formula; space group; system; method; remark; result
Sn-doped antipolar orthorhombic Pbca HfO2 with 6.25% of the cation sites occupied by Sn; -; in-plane cell vectors of the polar phase's (001) plane scaled by +2% biaxial strain, own orientation of lowest energy, one special quasi-random Hf30Sn2O64 cell; r²SCAN+rVV10; -; "cell volume per cation 33.56 Å3; half the trace of the in-plane stress tensor (tensile positive) 8.1 GPa"
amorphous InGaO_x (In/Ga = 1/5); -; O atom (neighbours Ga at 1.85 Å (which has 4 O), Ga at 1.87 Å (5 O), Ga at 1.93 Å (5 O)), defect-free, melt-quenched sample 3, broadened by 1 eV, energy scale aligned to the experimental peak of ZnO; LAK with a full core hole on r²SCAN geometries; "not checked against measurements; a learned potential made the glass"; "σ_peak (O K-edge absorption, 1st of 2 peaks) 0.95 Mb; O K-edge absorption cross section at the 2nd of 2 peaks 1.11 Mb"
Ti2AlN; P63/mmc; interstitial Mn; PBEsol on r²SCAN geometries; -; local magnetic moment on Mn 1.26 Bohr magnetons
uncoated Cu2O(111) substrate; -; ordered monolayer of the carboxylic acid C7HF5O2 (R-COOH → RCOO* + H*, R = pentafluorophenyl, H* on a surface anion), 3.23 molecules per square nanometre, with 2 in the computational cell; rev-vdW-DF2; "this kind of calculation missed its lab check; such tilts were far too large; a non-stoichiometric surface may be more stable; includes a rearrangement of the surface"; average inclination of the tails to the substrate normal 38.5 °
an As vacancy with added F near the interface of Al2O3 on Ga-terminated GaAs(001); -; 1.7 Å into the GaAs from interface 1, the upper cation-terminated (001) face of GaAs against Al2O3; TASK; "one site in one model; one charge is only metastable; includes a wider rearrangement of the stack; its depth differs with its charge; the same calculation in HSE06 missed its lab check"; (+1/0) charge transition level above the VBM of GaAs -0.26 eV
gaseous AsH2(NiPr2); -; name: (diisopropylamino)arsine; ωB97X-D3(BJ); -; "length of the shortest bond between central As and ligand H 1.522 Å; longest center-to-ligand As–H distance 1.536 Å; distance between the arsenic and nitrogen atoms 1.834 Å; angle between two As–H bonds 92 °; smallest H–As–N valence angle 96 °; largest ∠H–As–N 100 °"
a single Ir adatom at an A step (with a square microfacet) of Au(111); -; -; transition-state theory on PBEsol with r²SCAN+rVV10's prefactor; "the same calculation in r2SCAN+rVV10 missed its lab check on barriers; the adatom is metastable, as it's lower once it enters or rearranges the surface"; "single-path hop rate of a step-attached adatom along the step foot at 25 °C 6.2e-05 s⁻¹; single-path hop rate of a step-attached adatom along the step foot at 100 °C 0.14 s⁻¹; single-path hop rate of a step-attached adatom along the step foot at 250 °C 940 s⁻¹; single-path hop rate of a step-attached adatom along the step foot at 400 °C 120000 s⁻¹"
bixbyite In2O3; Ia-3; Mo on In's site next to N on O's site, charge +2, C1 symmetry, local vibrational mode: the highest of 4 found about its light atoms, mainly a stretch of Mo-N; HSE06 at r²SCAN's lattice; its lab check passed, but had no case like this; vibrational frequency in the harmonic approximation 963 cm^-1
a-InGaZnO (In:Ga:Zn = 2:1:1); -; "In atom (bonded to 4 O; to 5 O without the defect; 2.68 Å from the defect) at an O vacancy (charge +2; the missing O was bonded to 2 In, 1 Ga and 1 Zn; nearest metals In at 2.1 Å, Ga at 2.4 Å, In at 2.7 Å, Zn at 2.7 Å and In at 3.5 Å)"; DFT (r2SCAN); "not checked against measurements; a learned potential made the glass; without the cell's charged background, about 0.2 eV higher per unit of positive charge; with the core hole its sign may differ"; "ΔEB(In 1s, initial state) with respect to the pristine-film In average 0.09 eV; initial-state ΔBE(In 1s) vs. the same atom without the defect 0.12 eV"
bixbyite Y2O3; -; point defect N_O, total magnetization (μB): 1 for q = +2, 0 for q = +1; hybrid DFT (HSE06); "one charge is never the lowest (negative U); the spin is unsure; such energies were too low in their lab check"; "vertical PL energy, conduction band electron captured by the defect at q = +2 2.31 eV; vertical photoionization energy for electron emission from charge state +1 4.93 eV"
ferroelectric Pca2_1 Hf0.5Zr0.5O2(001) film sandwiched between W(110) electrodes under short-circuit conditions; -; film of 8 cation layers, cation-ordered alloy, lattice-matched bcc W, sharp interfaces and a single domain, cubic fluorite as the P = 0 reference, upward polarization, one extra O atom between bottom-counted cation planes 3 and 4, areal density (1/79) Å⁻², no net charge in the cell, plane numbering starting at the interface P points away from; r²SCAN+rVV10; not checked against measurements; "local density of states at the Fermi energy in cation plane 1 0.10 per eV per cation; local density of states at the Fermi energy in cation plane 2 0.0054 per eV per cation; local density of states at the Fermi energy in cation plane 3 0.00027 per eV per cation; local density of states at the Fermi energy in cation plane 4 2e-05 per eV per cation; local density of states at the Fermi energy in cation plane 5 5.2e-05 per eV per cation; local density of states at the Fermi energy in cation plane 6 0.00062 per eV per cation"
conversion of adsorbed Rh(acac)3 into adsorbed Rh(acac)2 plus adsorbed acac on Rh(111) covered beforehand with 1.3 acac per nm²; -; 1.57 nm² cell, acac: acetylacetonate; RPBE//rev-vdW-DF2; "any barrier to entering the layer is left out; DFT didn't follow the whole path; further bonds break past the saddle"; energy of the activated complex relative to the reactant in the gas phase 4.16 eV
amorphous InGaO_x (In/Ga = 1/2); -; O atom (bonded to 1 In and 3 Ga at 1.95 to 2.24 Å), defect-free quenched configuration #6; LAK on r²SCAN geometries; "such values missed their lab check; a learned potential made the glass"; ¹⁷O NMR quadrupolar coupling parameter C_Q -2.29 MHz
the gas-phase abstraction Nb((CH3)3CN)(N(CH3)2)3 + OH → Nb(CH3C(CH2)(CH3)N)(N(CH3)2)3 + H2O; -; -; transition-state theory with Eckart tunneling on r²SCAN-D4//ωB97X-D3(BJ); "not checked against measurements; overstated, as the saddle lies below the reactants; the pair may be trapped as a complex"; "base-10 logarithm of the limiting high-pressure rate constant k∞ in cm³ molecule⁻¹ s⁻¹ at 100 °C -9.3; base-10 logarithm of the limiting high-pressure rate constant k∞ in cm³ molecule⁻¹ s⁻¹ at 200 °C -9.6; base-10 logarithm of the limiting high-pressure rate constant k∞ in cm³ molecule⁻¹ s⁻¹ at 300 °C -10.0; base-10 logarithm of the limiting high-pressure rate constant k∞ in cm³ molecule⁻¹ s⁻¹ at 400 °C -10.4"
an Al vacancy near the interface of SiO2 on the polar faces of Al0.25Ga0.75N; -; 0.6 Å into the Al0.25Ga0.75N from interface 1, the metal face, (0001), of Al0.25Ga0.75N against SiO2, at a site bonded to 3 N + 1 O; TASK; "one site in one model; a metastable level in HSE06; includes a wider rearrangement of the stack; the same calculation in HSE06 missed its lab check"; (+2/+1) charge transition level above the VBM of Al0.25Ga0.75N 1.30 eV
amorphous InGaO_x (In/Ga = 2/1); -; "O vacancy (charge +1; the missing O was bonded to 2 In and 1 Ga; nearest metals Ga at 1.8 Å, In at 2.1 Å, In at 2.3 Å, In at 3.2 Å and Ga at 3.3 Å)"; LAK on r²SCAN geometries; "not checked against measurements; a learned potential made the glass; the structure isn't a minimum in HSE06; it may ionize in a larger cell; this form is never the stable one in HSE06"; "square root of the second central moment of the full EPR spectrum due to In, Ga and H hyperfine interactions 96.3 mT; residual In, Ga and H hyperfine-induced ESR width without the dominant nucleus (SD of the full spectrum about its centre) 70.6 mT; unpaired-spin participation ratio relative to the cell size (about 180 atoms) 0.061"
the gas-phase protolysis Ru(EtCp)(dmpd) + HI → Ru(dmpd)I + EtCpH; -; EtCpH: 1-ethylcyclopentadiene, dmpd: 2,4-dimethylpentadienyl; ωB97M-V//ωB97X-D3(BJ); this method missed its lab check on transition metals' reaction enthalpies; "ΔHr(T = 298 K) 135.2 kJ/mol; ΔG_rxn (100 °C, 1 bar) 113.1 kJ/mol; ΔG_rxn (200 °C, 1 bar) 107.6 kJ/mol; ΔG_rxn (300 °C, 1 bar) 102.4 kJ/mol; ΔG_rxn (400 °C, 1 bar) 97.4 kJ/mol"
bromellite (BeO); -; Cl_O-Vac_O, in the lowest-energy configuration along its migration path; hybrid DFT (HSE06); "a rival form or path lies close; not checked against measurements"; "V_rel (q = +1, EF = VBM) 8.8 Å3; relaxation volume in charge state +1 with the Fermi level at the conduction band minimum 16.8 Å3"
reaction RuCp2* → Ru(cyclo[CCHCHCHCH])(Cp)* + H* on Ru(10-15) precovered with 1.8 (Cp) per nm²; -; supercell area of 1.69 nm²; RPBE//rev-vdW-DF2; it binds differently on the clean surface; transition-state destabilisation relative to the clean surface, both energies referenced to the gas (positive = less stable) 1.77 eV
a-InGaZnO (In:Ga:Zn = 3:1:1); -; "O atom (neighbours In at 2.15 Å (which has 5 O), In at 2.17 Å (5 O), In at 2.27 Å (6 O), In at 2.38 Å (6 O); 2.65 Å from the defect) at an O vacancy (charge +2; the missing O was bonded to 4 In; nearest metals In at 2.2 Å, In at 2.4 Å, In at 2.5 Å, In at 2.8 Å and Zn at 3.3 Å)"; LAK ΔSCF on r²SCAN geometries; "not checked against measurements; a learned potential made the glass; includes a lasting rearrangement of the glass; without the cell's charged background, about 0.2 eV higher per unit of positive charge"; XPS chemical shift ΔEb of the O 1s level relative to its mean in the defect-free film 0.36 eV
ordered Hf0.5Zr0.5O2; #7; Si_Hf-Vac_O, 2Hf+1Zr-coordinated O site (mean 2.11 Å), net spin polarization 0 μB in the 0 charge state and 1 μB in the -1 charge state, -1 state taken in its metastable configuration; DFT (r2SCAN); "it has rearranged away from the named sites; such energies were too low in their lab check"; vertical photoionization energy for electron emission from charge state -1 1.08 eV
MoS2; #194; polytype 2H, shear plane (10-10), shear direction [-12-10], other σij = 0; r²SCAN+rVV10; "this method missed its lab check; in r2SCAN+rVV10 an instability sets in before the peak"; "ideal shear strength (ISS) taken as the first peak in true stress 11.3 GPa; ratio of ideal shear strength to shear modulus 0.132"
ZB GaAs; -; Be_Ga-Vac_Ga, spin-polarized, total moment 0 μB at charge state 0 and 1 μB at charge state -1, not the lowest-energy structure but a metastable one at charge state -1; DFT (r2SCAN); "the same atoms are lower as another defect; the spin is unsure; may be a broken-symmetry spin state; such energies were too low in their lab check"; "vertical PL energy, conduction band electron captured by the defect at q = 0 0.61 eV; Franck-Condon photoionization energy for hole release from charge 0 0.34 eV"
gaseous TeMe(OSiMe3); -; name: methyl(trimethylsiloxo)tellurium; B2GP-PLYP-D3(BJ)//ωB97X-D3(BJ); not checked against measurements; "ionization energy without geometry relaxation 7.77 eV; adiabatic ionization energy 7.44 eV; adiabatic electron affinity (AEA) 0.83 eV; vertical electron detachment energy of the anion 2.08 eV"
Cu; #225; step running along the [1-10] direction on the (110) facet, no reconstruction, monolayer-high, from the (9 9 -1) vicinal surface with 16.1 Å wide terraces; DFT-PBEsol; "the same calculation in r2SCAN+rVV10 missed its lab check; not converged with the slab's thickness or the k-mesh"; "step formation energy E_step per unit cell along the step 7 meV; step formation energy β per unit length 2.9 meV/Å"
gas-phase dissociative electron attachment e⁻ + GaMe3(NCMe) → GaMe3⁻ + MeCN; -; NCMe: acetonitrile; CCSD(T)//ωB97X-D3(BJ); not checked against measurements; thermochemical threshold at 0 K 0.58 eV
N-terminated rock-salt TaN(111) / hcp Ru(0001) junction; -; bottom-to-top order, 3:4 surface-cell match, maximum strain 0.2%, 30° twist between close-packed rows of successive crystals; r²SCAN + Landauer transport; "this method missed its lab check on sharp joins of pure metals; an idealized interface; a layer is distorted or partly rebuilt"; "specific resistance 6.61 fΩ m²; mean electron reflection probability 1 − ⟨T⟩, incident from the bottom TaN lead 91.7 %; mean electron reflectance for downward incidence from the upper Ru 91.7 %; Landauer–Büttiker conductance per unit area 0.1388 ×10¹⁵ S/m²"
Si4O5N2-covered Si(001); -; "added O atom (bonded to 1 H at 0.96 Å and 1 Si at 1.63 Å with an angle of 115°; 4.0 Å into the amorphous Si4O5N2 from the interface) at a Si dangling bond (backed by two N and one O) with added OH (charge 0; 4.2 Å into the amorphous Si4O5N2 from the interface) in a stack"; HSE06 ΔSCF; "atoms' shifts narrowly missed their lab check; one small model of the interface"; O 1s BE shift (reference: mean peak position inside the amorphous Si4O5N2, defect absent) -0.04 eV
zinc-blende SiGe; F-43m; interstitial O next to interstitial O, an ordered alloy, charge 0, Cs symmetry, local vibrational mode: the 2nd highest of 7, mainly a stretch of Si-O; DFT (r2SCAN); -; "fraction of the mode's kinetic energy on the other of the two defect O atoms 0.70; squared amplitude of the normalized mass-weighted eigenvector on a Si atom 1.61 Å from the defect O 0.24; proportion of the vibrational mode's kinetic energy carried by one atom of the defect's oxygen pair 0.05; angle between ⟨110⟩ and the displacement of the other of the two O atoms in the defect 17 °"
amorphous InZnO_x (In/Zn = 1/5); -; "Zn atom (bonded to 4 O; 3.68 Å from the defect) at interstitial H (charge -1; as H on metal; nearest metals Zn at 1.6 Å, Zn at 1.8 Å, Zn at 2.2 Å, Zn at 3.3 Å and Zn at 3.3 Å)"; DFT (r2SCAN); "not checked against measurements; a learned potential made the glass; usually not the lowest form at this charge; includes a lasting rearrangement of the glass; without the cell's charged background, about 0.2 eV higher per unit of positive charge; with the core hole its sign may differ"; "ΔEB(Zn 1s, initial state) with respect to the pristine-film Zn average 0.04 eV; initial-state ΔBE(Zn 1s) vs. the same atom without the defect 0.11 eV"
TiN; Fm-3m; in shear on (111) along [11-2], other stresses relaxed; DFT-PBEsol; "the same calculation in r2SCAN missed its lab check; in r2SCAN an instability sets in before the peak"; ideal shear strength (ISS) taken as the first peak in true stress 53.4 GPa
reaction Co(iPr-amd)2* → Co(CH3CH(CH3)NC(CH3)NC(CH3)CH3)(iPr-amd)* + H* on Co/Si-terminated CoSi(100) precovered with 0.6 iPr-amd per nm²; -; 1.56 nm² cell, iPr-amd: N,N'-diisopropylacetamidinate; optB88-vdW//rev-vdW-DF2; "the same calculation in rev-vdW-DF2 missed its lab check on clean surfaces' barriers; DFT didn't follow the whole path"; "energy of the activated complex relative to the reactant in the gas phase -1.64 eV; transition-state destabilisation relative to the clean surface, both energies referenced to the gas (positive = less stable) 1.96 eV"